First-principles data

Compound; Space group; Case; Functional; Remark; Result
Si0.5Ge0.5(100)-(2×1):H with one H per dimer atom; -; "N atom (in C9H17N2Zr; bonded to 2 C and Zr; one of 2 alike) of the adsorbed product of the step Si-H* + ZrCp(NMe2)3 → Si-Zr(C5H5)(NMe2)2* + HNMe2, adsorption density 0.82 nm⁻²"; r2SCAN on r2SCAN+rVV10 geometries; "one random arrangement of the alloy; the product may have lower forms"; "Q_Bader of N (ground state) -1.29 e; net Bader charge of the core-ionized nitrogen atom, core-hole charge included -1.21 e; core-hole-induced increase in the adsorbate's Bader electron count (overestimates CT) 0.21; initial-state N 1s CLS range over like atoms (max − min) 0.27 eV"
aqueous-phase Ge–Si bond scission by HF + H3O⁺ in the SiGe model cluster GeH2(SiH3)-SiH3; -; cluster + 3 explicit waters, 1 mol dm⁻³ etchant as a preassociated complex, dissociative; ωB97M-V/SMD//B3LYP-D4; "this method missed its lab check; ωB97M-V's barriers for Ge and SiGe are far above those from measured etch rates"; "gas-phase electronic term ΔE‡_gas of the Gibbs energy of activation at 25 °C 90.2 kJ/mol; continuum solvation contribution to the Gibbs energy of activation at 25 °C 49.2 kJ/mol; ΔZPE‡ at 25 °C -1.0 kJ/mol; thermal enthalpy contribution to the Gibbs free energy of activation at 25 °C 3.7 kJ/mol; ΔG‡ − ΔH‡ at 25 °C (entropic term, −TΔS‡) 44.9 kJ/mol"
Si_Co at the CSL interface between B20-type CoSi(001) and Ti(0001); -; one antisite defect in every 1.15 nm², 6:15 surface cells coincident, 0° twist, Ti lattice strained by 3.4% and -0.5%; GGA-PBEsol; "not checked against measurements; an idealized interface, with no sites tried inside the Ti; the partner has distorted; a lower, rearranged form isn't counted; the interface was relaxed in a higher electronic state"; segregation energy at the most stable site, relative to a substitutional site in bulk CoSi (negative = favorable segregation) -1.83 eV
tungsten diselenide; -; Se PKA, 2H stacking, CN = 3 (W), 150-atom cell, 0 K, cell parameters from r2SCAN+rVV10, launched in the [-0.18 -0.82 1 0.12] direction, 50° off the nearest bond, miss distance 0.8 Å from the W atom 4.1 Å in front; r2SCAN molecular dynamics; -; "max. PKA displacement (E_PKA = 29.7 eV) 2.99 angstrom; max. PKA displacement (E_PKA = 35.7 eV) 3.18 angstrom; max. PKA displacement (E_PKA = 42.8 eV) 3.29 angstrom; max. PKA displacement (E_PKA = 46.9 eV) 3.34 angstrom; max. PKA displacement (E_PKA = 51.4 eV) 3.65 angstrom"
amorphous In-Ga-Zn-O (In:Ga:Zn = 5:1:3); -; "O atom (bonded to 1 In and 3 Zn; 2.85 Å from the defect) at an O vacancy (charge 0; the missing O was bonded to 2 In and 2 Zn; nearest metals Zn at 1.5 Å, In at 1.9 Å, In at 2.0 Å, Zn at 2.9 Å and Zn at 3.5 Å)"; LAK on r2SCAN geometries; "such values missed their lab check; a learned potential made the glass; the structure isn't a minimum in HSE06"; ¹⁷O quadrupole coupling constant (C_Q) 2.85 MHz
beta-silicon nitride; P63/m; Si-on-N antisite defect neighboring Mg at the Si position, 3-fold Si-coordinated N site, mean distance 1.73 Å, total magnetic moment 1 μB for q = 0 and 0 μB for q = -1, metastable configuration for q = 0; HISS; it has rearranged away from the named sites; "mass-weighted atomic displacement between the relaxed 0 and -1 charge states 2.79 amu^½ Å; largest atom displacement on changing charge state, 0/-1 0.46 angstrom"
the reaction SiH4* → SiH3* + H* on Si-terminated tetragonal WSi2(112) precovered with 7.2 Si per nm²; -; 1.24 nm² cell; optB88-vdW//rev-vdW-DF2; the same calculation in rev-vdW-DF2 missed its lab check on clean surfaces' barriers; "transition-state energy relative to the adsorbed reactant 0.78 eV; TS energy vs. gas-phase reactant 0.44 eV; change in transition-state energy from the clean surface, with both energies relative to the gas 0.17 eV"
glassy La2Hf2O7; -; reaction Hf-O + H2 → Hf-H + H-O of one molecule with one Hf-O bond, at one 2.15 Å bond picked for a low transition state and for a low product, with the attacked Hf bonded to 6 O, and the leaving O to 2 Hf and 2 La at angles of 90°, 123° and 126° to the bond; rev-vdW-DF2 on r2SCAN+rVV10 geometries; "the same calculation in r2SCAN+rVV10 missed its lab check on reaction energies; a learned potential made the glass; other bonds change too; the search is unsure in glasses with a metal; the energy may include a settling of the glass"; ΔE_rxn (vs. free molecule + empty glass, negative = favourable) 0.09 eV
SiF2(CH3)2 adsorbed on the Pt(111) surface; -; -; detailed balance with unit sticking on rev-vdW-DF2; this method missed its lab check on binding energies; "log10(k_des/s⁻¹) at 200 °C 11.8; log10(k_des/s⁻¹) at 300 °C 12.4; log10(k_des/s⁻¹) at 400 °C 12.8"
F on O's site in amorphous InGaZnO4 (cooled at 3 K/ps); -; at an O site originally bonded to Zn at 1.96 Å, Ga at 2.02 Å, In at 2.19 Å, In at 2.26 Å; r²SCAN; "a learned potential made the glass; not checked against measurements; one site in one model"; Fermi level, counted upwards from the conduction band minimum, at which the ion takes two electrons and parts into a neutral O vacancy and a distant ion (charge +1) 0.86 eV
a free-standing (001) film of 4 cation layers cut from tetragonal (P42/nmc) Hf0.5Zr0.5O2; -; indexed on a 3.6 × 3.6 × 5.2 Å cell, Hf and Zr in alternate planes, with 2 H2O taken up on each face per 26 Å² cell; r2SCAN+rVV10; "not checked against measurements; it may have no barrier to the lower form; only metastable"; excess energy over the most stable geometry identified for the same slab 92 meV per cation
rutile titanium dioxide; P42/mnm; Cu at the Ti position, spin-polarized, total moment 2 μB at charge state -1 and 1 μB at charge state -2; r²SCAN; "depends on the cell's size; the host also self-traps holes; from an extrapolated curve; such barriers missed their lab check, and real ones can be far lower"; classical hole capture barrier at charge -2 from the configuration coordinate diagram 0.00 eV